Computed values

| Compound | Symmetry | Case | Method | Remark | Result |
|---|---|---|---|---|---|
| A15 Nb3Ge | Pm-3n | Ti substituting for Ge, 1 in 8 | rev-vdW-DF2 | - | electronic DOS in a window of about ±0.4 eV centered on the Fermi energy 1.024 states/eV per atom |
| monoclinic HfS2Cl2 | C2/m, no. 12 | - | r2SCAN+D3(BJ) | - | strong-absorption onset (α = 10 μm⁻¹) 3.759 eV; 589 nm reflectivity 17.46 %; n(589 nm) 2.435; imaginary refractive index (589 nm) 0.014; n(193 nm) 1.959; imaginary refractive index (193 nm) 1.367 |
| trigonal Rh2Au3Zn4 | P-3m1, no. 164 | (10-10) surface, d_slab = 7.4 Å | HSE06 | doubtful: it includes the strain energy of another functional's geometry | specific surface energy 1.5 J/m^2 |
| tetragonal CaMgSb | I4/mmm, no. 139 | (100) surface, d_slab = 4.4 Å | HSE06 | doubtful: it includes the strain energy of another functional's geometry | specific surface energy 0.7 J/m^2 |
| full-Heusler ScPd2Sn | - | W_Sc, substituted fraction x = 1/8 | LDA | - | electronic DOS in a window of about ±0.4 eV centered on the Fermi energy 0.470 states/eV per atom |
| monoclinic Mg2GeSi2O8 | C2/m, no. 12 | - | r2SCAN | - | electron band mass 0.43 m_0 |
| rhombohedral Ti3VTe8 | R-3m, no. 166 | - | r2SCAN | - | calculated energy band gap 0.0 eV |
| CuInSn | P4/nmm | (100) surface, 4.5 Å film | PBEsol | - | specific surface energy 0.7 J/m^2 |